monoclinic Cu2Sc2Ge4O13 (P21/m) (temp. 600 K) was studied in r2SCAN, where its median mean free path Λ of thermal energy carriers equals 20 nm, its median heat-carrier speed equals 2.5 km s⁻¹ and its τ_median of heat-conducting phonons equals 6.9 ps.
Within r2SCAN, half-Heusler titanium nickel stannide (temp. 300 K) is found to have a median mean free path Λ of thermal energy carriers of 100 nm, a median heat-carrier speed of 3.0 km s⁻¹ and a τ_median of heat-conducting phonons of 30 ps.
Within r2SCAN+rVV10, tetragonal CsMnP (P4/nmm) (temp. 300 K) is found to have a median mean free path Λ of thermal energy carriers of 37 nm, a median heat-carrier speed of 1.7 km s⁻¹ and a τ_median of heat-conducting phonons of 17 ps.
Within r2SCAN+rVV10, monoclinic CdSnAsP (Cc) (temp. 300 K) is found to have a median mean free path Λ of thermal energy carriers of 340 nm, a median heat-carrier speed of 2.2 km s⁻¹ and a τ_median of heat-conducting phonons of 150 ps.
orthorhombic CsYZnSe3 (Cmcm) (temp. 600 K) was studied in r2SCAN+rVV10, where its median mean free path Λ of thermal energy carriers equals 5.6 nm, its median heat-carrier speed equals 1.5 km s⁻¹ and its τ_median of heat-conducting phonons equals 3.9 ps.
Within r2SCAN, wurtzite-stannite copper cadmium germanium selenide (temp. 300 K) is found to have a median mean free path Λ of thermal energy carriers of 150 nm, a median heat-carrier speed of 1.9 km s⁻¹ and a τ_median of heat-conducting phonons of 61 ps.
Sr3LaMn2W2O12 (P1) (at 600 K) was studied in r2SCAN+U, where its median mean free path Λ of thermal energy carriers equals 16 nm, its median heat-carrier speed equals 2.8 km s⁻¹ and its τ_median of heat-conducting phonons equals 4.7 ps.
Within r2SCAN+U, monoclinic SrMnSi2O6 (C2/c) (temp. 600 K) is found to have a median mean free path Λ of thermal energy carriers of 4.1 nm, a median heat-carrier speed of 3.0 km s⁻¹ and a τ_median of heat-conducting phonons of 1.6 ps.
Within r2SCAN, AgMgCr4Se8 (F-43m) (at 600 K) is found to have a median mean free path Λ of thermal energy carriers of 57 nm, a median heat-carrier speed of 2.0 km s⁻¹ and a τ_median of heat-conducting phonons of 19 ps.
Within r2SCAN, tetragonal Cu2FeInS4 (I-42m) (temp. 300 K) is found to have a median mean free path Λ of thermal energy carriers of 200 nm, a median heat-carrier speed of 2.3 km s⁻¹ and a τ_median of heat-conducting phonons of 81 ps.
triclinic KLi4NbO5 (P-1) (temp. 600 K) was studied in r2SCAN, where its median mean free path Λ of thermal energy carriers equals 6.0 nm, its median heat-carrier speed equals 3.1 km s⁻¹ and its τ_median of heat-conducting phonons equals 1.8 ps.
Within r2SCAN, corundum-type dirhodium trioxide (temp. 600 K) is found to have a median mean free path Λ of thermal energy carriers of 64 nm, a median heat-carrier speed of 3.7 km s⁻¹ and a τ_median of heat-conducting phonons of 14 ps.
rhombohedral gallium monosulfide (R3m) (temp. 600 K) was studied in r2SCAN+rVV10, where its median mean free path Λ of thermal energy carriers equals 54 nm, its median heat-carrier speed equals 2.6 km s⁻¹ and its τ_median of heat-conducting phonons equals 18 ps.
Within r2SCAN, monoclinic niobium(IV) diphosphate (P21) (temp. 600 K) is found to have a median mean free path Λ of thermal energy carriers of 4.3 nm, a median heat-carrier speed of 2.8 km s⁻¹ and a τ_median of heat-conducting phonons of 1.5 ps.
Within r2SCAN, TaIr7 (Fm-3m) (at 300 K) is found to have a median mean free path Λ of thermal energy carriers of 43 nm, a median heat-carrier speed of 1.9 km s⁻¹ and a τ_median of heat-conducting phonons of 25 ps.
Within r2SCAN, BaGa2GeS6 (P1) (at 600 K) is found to have a median mean free path Λ of thermal energy carriers of 7.5 nm, a median heat-carrier speed of 1.9 km s⁻¹ and a τ_median of heat-conducting phonons of 3.2 ps.
Within r2SCAN, hcp Re (P63/mmc) (at 300 K) is found to have a median mean free path Λ of thermal energy carriers of 70 nm, a median heat-carrier speed of 2.1 km s⁻¹ and a τ_median of heat-conducting phonons of 33 ps.
CaHfWO6 (P-31c) (at 600 K) was studied in r2SCAN, where its median mean free path Λ of thermal energy carriers equals 12 nm, its median heat-carrier speed equals 2.4 km s⁻¹ and its τ_median of heat-conducting phonons equals 4.0 ps.
trigonal barium manganese niobate (P-3m1) (temp. 600 K) was studied in r2SCAN+U, where its median mean free path Λ of thermal energy carriers equals 4.6 nm, its median heat-carrier speed equals 2.7 km s⁻¹ and its τ_median of heat-conducting phonons equals 2.0 ps.
monoclinic tricalcium dinitride (C2/m) (temp. 300 K) was studied in r2SCAN, where its median mean free path Λ of thermal energy carriers equals 6.0 nm, its median heat-carrier speed equals 3.2 km s⁻¹ and its τ_median of heat-conducting phonons equals 1.9 ps.
Within r2SCAN, PrBS3 (Pna21) (at 600 K) is found to have a median mean free path Λ of thermal energy carriers of 13 nm, a median heat-carrier speed of 2.6 km s⁻¹ and a τ_median of heat-conducting phonons of 4.4 ps.
Within r2SCAN, α-niobium hemicarbide (Pnma) (temp. 300 K) is found to have a median mean free path Λ of thermal energy carriers of 170 nm, a median heat-carrier speed of 2.5 km s⁻¹ and a τ_median of heat-conducting phonons of 60 ps.
clinopyroxene NaCrGe2O6 (temp. 300 K) was studied in r2SCAN+U, where its median mean free path Λ of thermal energy carriers equals 23 nm, its median heat-carrier speed equals 3.4 km s⁻¹ and its τ_median of heat-conducting phonons equals 6.5 ps.
Within r2SCAN, rhombohedral Mg3MoO6 (R3) (temp. 300 K) is found to have a median mean free path Λ of thermal energy carriers of 37 nm, a median heat-carrier speed of 4.1 km s⁻¹ and a τ_median of heat-conducting phonons of 7.2 ps.